DFT results

r2SCAN meta-GGA gives La2Cu4InSn3 (P-4m2) an absorption cross section per unit volume of a small sphere in water from 400 to 700 nm of 16 μm²/μm³ and an absorption cross section per unit volume of a small sphere in water from 700 to 1350 nm of 7.5 μm²/μm³.
r2SCAN meta-GGA gives Co2AuSn4 (R-3m) an absorption cross section per unit volume of a small sphere in water from 400 to 700 nm of 12 μm²/μm³ and an absorption cross section per unit volume of a small sphere in water from 700 to 1350 nm of 5.4 μm²/μm³.
r2SCAN meta-GGA predicts that HfZr3C3N (R3m) has an absorption cross section per unit volume of a small sphere in water from 400 to 700 nm of 12 μm²/μm³ and an absorption cross section per unit volume of a small sphere in water from 700 to 1350 nm of 12 μm²/μm³.
r2SCAN meta-GGA gives Nb2Co6B (Fm-3m) an absorption cross section per unit volume of a small sphere in water from 400 to 700 nm of 7.6 μm²/μm³ and an absorption cross section per unit volume of a small sphere in water from 700 to 1350 nm of 2.4 μm²/μm³.